At the one-shot HSE06 on r2SCAN+rVV10 orbitals and geometries level, a free-standing rutile (P42/mnm) TiO$_2$(110) slab with 6 cation layers (2×1 cell, bare, doped with 1 Ce for Ti per 38 Å² cell, dopants in the middle layers) (remark: not checked against measurements; the k-mesh can miss a band edge) shows an ionization energy of the surface with the higher vacuum level of 8.46 eV and an IE (lower-E$_{vac}$ face) of 8.03 eV.
According to r2SCAN+rVV10, a free-standing rutile (P42/mnm) SnO$_2$(110) slab with 6 cation layers (2×1 cell, bare, doped with 2 Ga for Sn and 1 O vacancy per 43 Å² cell, dopants in the middle layers) (remark: not checked against measurements; the k-mesh can miss a band edge) has an ionization energy of the surface with the higher vacuum level of 7.77 eV, an IE (lower-E$_{vac}$ face) of 7.72 eV, an electron affinity (E$_{vac}$ − E$_C$), higher-E$_{vac}$ face of 6.52 eV, an electron affinity χ at the face with the lower vacuum level of 6.47 eV and a calculated band gap (counting any surface states) of 1.25 eV.
At the r2SCAN+rVV10 level, a free-standing (101) film of 6 cation layers cut from tetragonal (P42/nmc) ZrO2 (indexed on a 3.6 × 3.6 × 5.2 Å cell, bare, doped with 1 Y for Zr and 1 interstitial H per 45 Å² cell, dopants in the middle layers) (remark: not checked against measurements; the doped film is only metastable; the k-mesh can miss a band edge) shows an ionization energy of the surface with the higher vacuum level of 7.17 eV, an IE (lower-E$_{vac}$ face) of 6.85 eV, an electron affinity (E$_{vac}$ − E$_C$), higher-E$_{vac}$ face of 3.09 eV, an electron affinity χ at the face with the lower vacuum level of 2.76 eV and a calculated band gap (counting any surface states) of 4.09 eV.
At the r2SCAN+rVV10 level, a free-standing α-Al$_2$O$_3$(0001) slab (corundum, R$\bar{3}$c) with 7 cation layers (indexed on a 4.8 × 4.8 × 13.0 Å cell, 2×2 cell, bare, doped with 1 Ga for Al per 78 Å² cell, dopants in the outermost cation layer) (remark: not checked against measurements; the k-mesh can miss a band edge) shows an ionisation energy at the face closer to the dopants of 6.60 eV, an E$_{vac}$ − E$_{VBM}$ at the far surface of 6.64 eV, a dopant-side electron affinity of 1.57 eV, an E$_{EA}$ at the face opposite the dopant side of 1.60 eV and a calculated band gap (counting any surface states) of 5.04 eV.
At the one-shot HSE06 on r2SCAN+rVV10 orbitals and geometries level, a slab model of the orthorhombic Pca21 ZrO$_2$ (110) surface (free-standing, 8 cation layers) (polar axis c, with 3 × (O replaced by 2 F) on each face per 37 Å² cell) (remark: not checked against measurements; it may have no barrier to the lower form; only metastable; the k-mesh can miss a band edge) shows an ionization energy averaged over both surfaces of 10.49 eV and an electron affinity χ (two-surface average) of 4.79 eV.
According to r2SCAN+rVV10, a free-standing (100) film of 6 cation layers cut from polar orthorhombic (Pca21) ZrO2 (polar axis c, 1×2 cell, bare, doped with 2 Ga for Zr and 1 O vacancy per 51 Å² cell, dopants in the middle layers) (remark: not checked against measurements; the doped film is only metastable; the k-mesh can miss a band edge) has an ionization energy of the surface with the higher vacuum level of 7.59 eV, an IE (lower-E$_{vac}$ face) of 6.92 eV, an electron affinity (E$_{vac}$ − E$_C$), higher-E$_{vac}$ face of 4.32 eV, an electron affinity χ at the face with the lower vacuum level of 3.65 eV and a calculated band gap (counting any surface states) of 3.27 eV.
According to r2SCAN+rVV10, a free-standing (100) film of 8 cation layers cut from tetragonal (P42/nmc) Hf0.5Zr0.5O2 (indexed on a 3.6 × 3.6 × 5.2 Å cell, Hf and Zr in alternate planes, with 3 HF taken up on each face per 37 Å² cell) (remark: the same calculation in HSE06 missed its lab check; it may have no barrier to the lower form; sensitive to the arrangement of H; only metastable; the k-mesh can miss a band edge) has an ionization energy from the bulk VBM at the surface with the higher vacuum level of 7.89 eV and a depth of the bulk valence band maximum below the lower of the two surface vacuum levels of 7.38 eV.
At the one-shot HSE06 on r2SCAN+rVV10 orbitals and geometries level, c-CeO$_2$(111) (fluorite, Fm-3m, free-standing slab, 5 cation layers) (with 1 × (O replaced by 2 Cl) on each face per 51 Å² cell) (remark: not checked against measurements; the k-mesh can miss a band edge) shows an ionization energy averaged over both surfaces of 8.15 eV.